First-principles data

* the gas-phase ligand exchange PtF6 + BCl3 → PtClF5 + BCl2F: ωB97X-D3(BJ) entropy of the transition state of step 1 in the 2-step triplet path relative to the isolated reactants at 298 K and 1 bar -134.0 J/(mol K), zero-point energy contribution to the TS enthalpy, step 1 of 2, triplet path, relative to isolated reactants -0.7 kJ mol⁻¹
* homogeneous gas-phase protolytic reaction between PtHF₅ and H₂ producing PtH₂F₄ and HF: ωB97X-D3(BJ) (remark: a species has a lower, rearranged form) entropy of the transition state of step 2 in the 2-step triplet path relative to the isolated reactants at 298 K and 1 bar -87.5 J/(mol K), zero-point energy contribution to the TS enthalpy, step 2 of 2, triplet path, relative to isolated reactants 3.4 kJ mol⁻¹
* gas-phase addition MoO2(acac)2 + BCl3 → MoO(BCl2O)(acac)2Cl, acac: acetylacetonate: ωB97X-D3(BJ) entropy of the singlet transition state for step 1 of 2 relative to the separated reactants at 298 K and 1 bar -192.8 J/(mol K), ZPE contribution to ΔH‡ referenced to infinitely separated reactants (singlet channel, step 1 of 2) 3.8 kJ mol⁻¹